First-principles data

| formula | space group | system | method | remark | result |
|---|---|---|---|---|---|
| protonolysis reaction In(NH2)2Cl(g) + NH3(g) → In(NH2)3(g) + HCl(g) | - | - | PW6B95-D3(BJ)//ωB97X-D3(BJ) | - | reaction enthalpy at 298 K 116.6 kJ/mol |
| bromine-modified α-Al2O3(1-102) (0.8 O/nm² of the bare surface replaced, each by 2 Br) | - | simulation cell with a 1.22 nm² cross-section parallel to the surface | r2SCAN+rVV10 | - | highest occupied level of the slab's upper half (relative to vacuum) -6.58 eV; lowest unoccupied level of the slab's upper half (relative to vacuum) -2.39 eV |
| hydroxylated monoclinic ZrO2(001), with 7.5 bridging OH per nm² | - | reaction O-Zr(C5H5)(NMe2)2* + H2O → O-Zr(C5H5)(NMe2)(OH)* + HNMe2 (co-reactant's ligand exchange; following O-H* + ZrCp(NMe2)3 → O-Zr(C5H5)(NMe2)2* + HNMe2; the grafted Zr is bonded to two O and one OH of the surface), 1.07 nm² cell | r2SCAN+rVV10 | - | Hirshfeld charge of the reacting O atom (at the transition state) -0.21 e; Hirshfeld charge of the reacting H atom (at the transition state) 0.12 e; highest occupied level of the slab (after the step, with any gaseous product gone, relative to vacuum) -5.83 eV; lowest unoccupied level of the slab (after the step, with any gaseous product gone, relative to vacuum) -2.74 eV; change in the cell's outward dipole (after the step, with any gaseous product gone, from the surface before the step) -0.32 e Å |
| baddeleyite-type hafnium oxide | - | O_i–Zr_Hf complex, charge +1, spin 1/2, about C1 symmetry, nucleus: O with 1 O at 1.37 Å, 2 Hf at 2.17 to 2.34 Å and 1 Zr at 2.29 Å, 1.37 Å from the atom with the most spin | HSE06 | this charge is never the stable one | principal ¹⁷O hyperfine value (smallest in size) 8.45 MHz; principal ¹⁷O hyperfine value (middle in size) 14.3 MHz; principal ¹⁷O hyperfine value (largest in size) -77.7 MHz; core-polarization part of the isotropic ¹⁷O hyperfine coupling 21.6 MHz |
| low-density non-crystalline InGaZnO4 (mass density 4.75 g/cm³) | - | O atom (neighbours Ga at 2.01 Å (which has 4 O), Zn at 2.05 Å (4 O), Zn at 2.06 Å (4 O), In at 2.23 Å (6 O); 2.28 Å from the defect) at an O vacancy (charge +2; the missing O was bonded to 2 Ga and 2 Zn; nearest metals Ga at 1.7 Å, Zn at 2.1 Å, Ga at 2.5 Å, Zn at 2.7 Å and Ga at 3.1 Å) | HSE06 on r2SCAN geometries | such values missed their lab check; a learned potential made the glass; includes a lasting rearrangement of the glass; the sign means little, as η is near 1 | quadrupole coupling C_Q of ¹⁷O 4.11 MHz; field-gradient asymmetry η 0.85 |
| an O vacancy near the interface of amorphous Al2O3 on amorphous SiO2 | - | 1.7 Å into the amorphous SiO2 from interface 1 | HSE06 | one site in one model; shallow levels aren't counted | stable charge with the Fermi level at the VBM of amorphous Al2O3 2 e; stable charge with the Fermi level at the CBM of amorphous Al2O3 0.00 e |
| amorphous Ga2O3 | - | Ga atom (bonded to 5 O; 3.80 Å from the defect) at interstitial H (charge -1; as H on metal; nearest metals Ga at 1.5 Å, Ga at 2.4 Å, Ga at 3.1 Å, Ga at 3.2 Å and Ga at 3.3 Å) | LAK on r2SCAN geometries | such values missed their lab check; a learned potential made the glass; usually not the lowest form at this charge | quadrupole coupling C_Q of ⁷¹Ga -14.8 MHz |
| clean Ge(111)-2×2 with adatoms | - | reaction AsH2C(CH3)3(g) → AsHC(CH3)3* + H* (dissociative adsorption; AsHC(CH3)3 goes to the Ge rest atom and H to the Ge adatom) at an adatom and the nearest rest atom (bare Ge and bare Ge), 1.66 nm² cell | transition-state theory on r2SCAN+rVV10 | this method missed its lab check on barriers | log10 of the rate constant of crossing the barrier in s⁻¹ (from the adsorbed state, 300 °C) 11.9; log10 of the rate constant of crossing the barrier in s⁻¹ (from the adsorbed state, 400 °C) 12.0; log10 of the rate constant of crossing the barrier in s⁻¹ (from the adsorbed state, 500 °C) 12.0 |
| Ga adatom on free-standing 1T-phase PtSe2 monolayer with a single Pt monovacancy | - | adsorbed state for incidence from below | r2SCAN+rVV10 | - | Bader charge of Ga 0.80 e; Hirshfeld moment of Ga 0.02 μB; net spin moment 1 μB; shortest Ga-Pt distance 2.38 Å; shortest Ga-Se distance 2.49 Å |
| zinc-blende GaAs | F-43m | Mg on Ga's site next to interstitial H, charge 0, atom: Mg with 1 H at 1.93 Å and 3 As at 2.48 to 2.51 Å, part of the defect | PBEsol ΔSCF on r2SCAN geometries | such values missed their lab check, which had only other elements; one k-point can split like atoms by about 0.3 eV; the frozen core may make Mg's shifts 10 to 20% too large | core-level Mg 2p binding-energy shift (relative to Mg on Ga's site at charge -1) 0.73 eV |
| α-cristobalite SiO2(101) with a surface NH2 density of 4.9 nm⁻² | - | etch step (*O)SiF3 + HCl(g) → *OH + SiClF3(g) (HCl breaking the last Si-O back bond; once the site has reacted with 2 HF), computational cell spanning 1.63 nm² in the surface plane | HSE06-D3(BJ)//r2SCAN+rVV10 | not checked against measurements; a proton is already shared or passed in the adsorbed state; the surface is metastable, as it has a lower form | adsorption energy before reaction (negative if bound) -0.90 eV |
| WOCl4 adsorbed on (112)-oriented, Si-terminated tetragonal WSi2 after prior adsorption of 7.2 H atoms/nm² | - | 1.24 nm² of surface per periodic cell | RPBE//rev-vdW-DF2 | the same calculation in rev-vdW-DF2 missed its lab check on clean surfaces; the layer rearranges into a higher form than its reference, and a lower one may exist | adsorption energy (negative if bound) 0.14 eV |